Within PBE, VO2(B) [C2/m] (+2% biaxial strain in the (100) plane) is found to have a longest distance from O to its first shell of neighbours of 2.068 Å and a strain normal to the (100) plane of -2.323 %.